Computed values

compound & system & method & remark & r(Ca_attacked–O_leaving) [angstrom] & Ca(attacked)–H(attacking, from the molecule) distance [angstrom] & distance of the transferred hydrogen from the incoming molecule's attacking hydrogen [angstrom] & distance between the leaving-group oxygen and the transferring hydrogen [angstrom] \\
\hline
amorphous phase of CaMgSi2O6 & reaction Ca-O + H2 → Ca-H + H-O of one molecule with one Ca-O bond, at one 2.33 Å bond picked as typical, with the attacked Ca bonded to 8 O, and the leaving O to 1 Si, 1 Mg and 2 Ca at angles of 84°, 91° and 140° to the bond, in the product & r²SCAN+rVV10 & a learned potential made the glass; other bonds change too & 3.33 & 2.11 & 1.12 & 1.05 \\